DFT results

CuLaY (space group No. 63) / MACE-MPA-0 (machine-learned potential) (remark: doubtful: it relaxed to a cell whose proportions differ from the given one's by over 8%) / G$_{VRH}$ 18.58 GPa / E$_{Hill}$ 48.95 GPa / Poisson's ratio (Voigt–Reuss–Hill average) 0.317 / longitudinal sound velocity v$_{l}$ (polycrystalline) 3.442 km s⁻¹ / polycrystalline transverse sound velocity 1.781 km s⁻¹ / Debye temperature Θ$_{D}$ from the average sound velocity 196.6 K
InNa$_{2}$SbTe$_{4}$ (space group No. 10) / MACE-MPA-0 (machine-learned potential) / G$_{VRH}$ 13.29 GPa / E$_{Hill}$ 33.91 GPa / Poisson's ratio (Voigt–Reuss–Hill average) 0.275 / longitudinal sound velocity v$_{l}$ (polycrystalline) 2.871 km s⁻¹ / polycrystalline transverse sound velocity 1.599 km s⁻¹ / Debye temperature Θ$_{D}$ from the average sound velocity 167.6 K
CaAg2In (space group P4/mmm) / PET-OMAD-S (machine-learned potential) / G$_{VRH}$ 20.88 GPa / E$_{Hill}$ 55.67 GPa / elastic stiffness coefficient c$_{11}$ 83.17 GPa / elastic stiffness coefficient c$_{12}$ 36.95 GPa / elastic stiffness coefficient c$_{13}$ 47.77 GPa / elastic stiffness coefficient c$_{33}$ 69.21 GPa
AsIn$_{4}$NSb$_{2}$ (space group No. 25) / HSE06 / G$_{VRH}$ 25.91 GPa / E$_{Hill}$ 67.50 GPa / maximum phonon frequency at Γ (simulation cell) 473.2 cm-1 / E$_{mix}$ (ref. In$_{4}$NAs$_{3}$ and In$_{4}$NSb$_{3}$, both Pmm2) 35.39 meV atom⁻¹ / Poisson's ratio (Voigt–Reuss–Hill average) 0.302 / Vickers hardness (empirical model) 3.913 GPa
Ba$_{6}$Se$_{5}$Te$_{3}$Zr (space group No. 42) / MACE-MPA-0 (machine-learned potential) / G$_{VRH}$ 18.86 GPa / E$_{Hill}$ 47.30 GPa / Poisson's ratio (Voigt–Reuss–Hill average) 0.254 / longitudinal sound velocity v$_{l}$ (polycrystalline) 3.503 km s⁻¹ / polycrystalline transverse sound velocity 2.012 km s⁻¹ / Debye temperature Θ$_{D}$ from the average sound velocity 194.2 K
HfZr2Pd (space group P4/mmm) / SevenNet-0 (machine-learned potential) / G$_{VRH}$ 20.11 GPa / E$_{Hill}$ 57.32 GPa / elastic stiffness coefficient c$_{11}$ 156.2 GPa / elastic stiffness coefficient c$_{12}$ 117.4 GPa / elastic stiffness coefficient c$_{13}$ 117.5 GPa / elastic stiffness coefficient c$_{33}$ 138.0 GPa
AsRuSb (space group No. 31) / PET-OMat-S (machine-learned potential) / G$_{VRH}$ 77.95 GPa / E$_{Hill}$ 193.9 GPa / Poisson's ratio (Voigt–Reuss–Hill average) 0.244 / longitudinal sound velocity v$_{l}$ (polycrystalline) 5.210 km s⁻¹ / polycrystalline transverse sound velocity 3.033 km s⁻¹ / Debye temperature Θ$_{D}$ from the average sound velocity 372.5 K
Zr3Nb2MoN6 (space group P3m1) / MACE-MPA-0 (machine-learned potential) / G$_{VRH}$ 118.4 GPa / E$_{Hill}$ 310.1 GPa / elastic stiffness coefficient c$_{11}$ 469.2 GPa / elastic stiffness coefficient c$_{12}$ 155.7 GPa / elastic stiffness coefficient c$_{13}$ 183.1 GPa / elastic stiffness coefficient c$_{33}$ 458.5 GPa